Computed values

Within r2SCAN, monoclinic Y6As2PSe3 (space group C2/m) is found to have a hyperbolic window width of 0.00 eV and an average interband ε₂ between 800 and 2500 nm of 5.2. Within r2SCAN, Sr2AuGa5 (space group Cmcm) is found to have a hyperbolic window width of 0.00 eV and an average interband ε₂ between 800 and 2500 nm of 45. Within r2SCAN, monoclinic Bi2Sn2Au2Pt (space group C2/m) is found to have a hyperbolic window width of 0.00 eV and an average interband ε₂ between 800 and 2500 nm of 66. Within r2SCAN, Sc4NbN5 (space group Immm) is found to have a hyperbolic window width of 0.74 eV and an average interband ε₂ between 800 and 2500 nm of 11. Within r2SCAN, TaMo3 (space group Cmmm) is found to have a hyperbolic window width of 0.00 eV and an average interband ε₂ between 800 and 2500 nm of 30. Within r2SCAN, monoclinic V6CS2 (space group C2/m) is found to have a hyperbolic window width of 0.00 eV and an average interband ε₂ between 800 and 2500 nm of 52. Y4IrZn3 (space group P4/mmm) was studied in r2SCAN, where its hyperbolic window width equals 0.00 eV and its average interband ε₂ between 800 and 2500 nm equals 20. Fe4Co3 (space group R3m) was studied in r2SCAN, where its hyperbolic window width equals 0.00 eV and its average interband ε₂ between 800 and 2500 nm equals 26. BaCaZn2Ga2 (space group P-3m1) was studied in r2SCAN, where its hyperbolic window width equals 0.00 eV and its average interband ε₂ between 800 and 2500 nm equals 22. Within r2SCAN, hexagonal Rh2YGe (space group P63/mmc) is found to have a hyperbolic window width of 0.00 eV and an average interband ε₂ between 800 and 2500 nm of 50. Within r2SCAN, monoclinic Al3Pt2Mg2 (space group C2/m) is found to have a hyperbolic window width of 0.00 eV and an average interband ε₂ between 800 and 2500 nm of 29. Within r2SCAN, orthorhombic PtMg2Sc (space group Cmcm) is found to have a hyperbolic window width of 0.00 eV and an average interband ε₂ between 800 and 2500 nm of 38.